Simulation summary

Within HSE06, the Si self-interstitial in 3C-carborundum (F-43m, #216) (3C polytype, charge +3, spin 1/2, about C3v symmetry, nucleus: C with 4 Si at 1.87 to 1.89 Å, 5.65 Å from the atom with the most spin, mean of 4 alike) (remark: the cell is far too small for this state) is found to have a smallest-magnitude principal value of the ¹³C hyperfine tensor of 17.5 MHz, an A(¹³C) principal value (second largest in magnitude) of 17.5 MHz, a largest-magnitude principal value of the ¹³C hyperfine tensor of 17.6 MHz and a part of the ¹³C hyperfine constant a_iso due to core-electron spin polarization of 0.55 MHz. Within HSE06, a complex of a Be substitutional and an As substitutional in diamond (carbon) (charge 0, spin 1/2, about C3v symmetry, nucleus: C with 4 C at 1.52 to 1.55 Å, 2.71 Å from the atom with the most spin, mean of 3 alike) is found to have a smallest-magnitude principal value of the ¹³C hyperfine tensor of 6.06 MHz, an A(¹³C) principal value (second largest in magnitude) of 6.15 MHz, a largest-magnitude principal value of the ¹³C hyperfine tensor of 12.3 MHz and a part of the ¹³C hyperfine constant a_iso due to core-electron spin polarization of -1.94 MHz. A complex of a C substitutional on N and a C substitutional on N in sinoite (disilicon dinitride oxide) (charge -1, spin 1/2, about C1 symmetry, nucleus: C with 3 Si at 1.78 to 1.80 Å, part of the defect and with the most spin) was studied in HSE06, where its smallest-magnitude principal value of the ¹³C hyperfine tensor equals -11.5 MHz, its A(¹³C) principal value (second largest in magnitude) equals -11.8 MHz, its largest-magnitude principal value of the ¹³C hyperfine tensor equals 158 MHz and its part of the ¹³C hyperfine constant a_iso due to core-electron spin polarization equals -64.7 MHz. Within HSE06, C on O's site next to La on Hf's site in monoclinic HfO2 (P21/c) (charge +2, spin 1/2, on the O site with 3 Hf at a mean 2.08 Å, about C1 symmetry, nucleus: C with 2 O at 1.40 to 1.42 Å and 2 Hf at 2.37 to 2.47 Å, part of the defect and with the most spin) is found to have a smallest-magnitude principal value of the ¹³C hyperfine tensor of 35.2 MHz, an A(¹³C) principal value (second largest in magnitude) of 37.2 MHz, a largest-magnitude principal value of the ¹³C hyperfine tensor of 239 MHz and a part of the ¹³C hyperfine constant a_iso due to core-electron spin polarization of -76.3 MHz.